Calculated properties

Formula; Space group; System; Functional; Result
CdIn2HfO6; No. 187; -; DFT-PBEsol; formation energy -1.87 eV/atom
InGaS2; P-6m2; +0.75% biaxial strain in the (0001) plane; PBE+D3; computed band gap 0.90 eV